MACE-MPA-0 (machine-learned potential) run on NaO6Pb2Sc in R3, #146, biaxially strained by +0.5% in the (10-10) plane finished: cell volume per atom = 14.0 Å^3/atom
r2SCAN+rVV10 run on NiPt in R-3m, #166, biaxially strained by -1% in the (11-20) plane finished: calculated band gap Eg = 0.00 eV [experimental value: unstrained Pt0.5Ni0.5 (alloy, disordered fcc, Fm-3m): band gap = 0 eV (a metal, no gap)]